With r2SCAN, we obtain for a gallium dopant on a zirconium site neighboring an oxygen vacancy in monoclinic zirconia (global-minimum configuration found for each charge state) (remark: the supercell may bias an open shell's anisotropy; not checked against measurements) a lowest principal value of the elastic dipole (positive if it expands the crystal) (charge +2, Fermi level at the valence band top) of -9.6 eV, a middle principal value of the elastic dipole (positive if it expands the crystal) (charge +2, Fermi level at the valence band top) of -5.0 eV and a highest principal value of the elastic dipole (positive if it expands the crystal) (charge +2, Fermi level at the valence band top) of 0.9 eV. Calculations on a sulfur dopant on an oxygen site neighboring a zinc vacancy in wurtzite zinc oxide (space group P6_3mc) (global-minimum configuration found for each charge state) with HSE06 (remark: not checked against measurements) yield a change in formation energy at a hydrostatic volume change of -1.5% (charge -2, Fermi level at the valence band top) of 97 meV, a change in formation energy at a hydrostatic volume change of +1.5% (charge -2, Fermi level at the valence band top) of -112 meV, a change in formation energy at -2% biaxial strain in the (001) plane (charge -2, Fermi level at the valence band top) of 112 meV, a change in formation energy at +2% biaxial strain in the (001) plane (charge -2, Fermi level at the valence band top) of -184 meV, a change in formation energy at -1% strain under uniaxial stress along [100] in the most favourable orientation (charge -2, Fermi level at the valence band top) of -17 meV and a change in formation energy at +1% strain under uniaxial stress along [100] in the most favourable orientation (charge -2, Fermi level at the valence band top) of -59 meV.